DFT results

WC run on Ba2ZnB2O6 (space group R-3m) (remark: doubtful: the cell is unstable against strain in DFT) finished: C11 = 215.2 GPa, C12 = 151.9 GPa, C13 = 56.73 GPa, C33 = 112.0 GPa, C44 = -4.18 GPa
DFT (PBEsol) run on LaAlSe3 (space group R-3c) (remark: doubtful: the cell is unstable against strain in DFT) finished: C11 = 93.36 GPa, C12 = 87.49 GPa, C13 = 51.12 GPa, C33 = 91.32 GPa, C44 = 4.69 GPa